formula; space group; system; method; remark; result; observed
MgZn5Se6; P3m1; lattice fixed to that of MgZn5S6; GLLB-SC; -; hole effective mass m_h* harmonically averaged over directions 0.386 mₑ; -
Cs2AlInC4O12; P-1; lattice fixed to that of Cs2AlGaC4O12; r²SCAN; doubtful; hole effective mass m_h* harmonically averaged over directions 3.842 mₑ; -
wurtzite CdSe; P63mc; +4.5% shear strain between [0001] and [11-20]; r²SCAN; -; "hole effective mass m_h* harmonically averaged over directions 0.278 mₑ; strain energy E_s 2.345 meV per atom; τ 0.578 GPa"; unstrained CdSe (P63mc): hole mass 0.6 m_e (density-of-states)
nitrogen; P-1; uniaxial strain ε = -0.75% along [010]; rev-vdW-DF2; doubtful; hole effective mass m_h* harmonically averaged over directions 5.018 mₑ; -
RuAgF6; R-3; uniaxial strain ε = -2.4% along [0001]; HSE06; doubtful; hole effective mass m_h* harmonically averaged over directions 2.041 mₑ; -
gallium niobate; C2/m; uniaxial strain ε = -0.75% along [100]; r²SCAN; doubtful; hole effective mass m_h* harmonically averaged over directions 2.292 mₑ; -
CBrN; Pmmn; -; TASK; doubtful; hole effective mass m_h* harmonically averaged over directions 2.296 mₑ; -
CdSn3O4; I4mm; -; r²SCAN+D3(BJ); -; hole effective mass m_h* harmonically averaged over directions 0.661 mₑ; -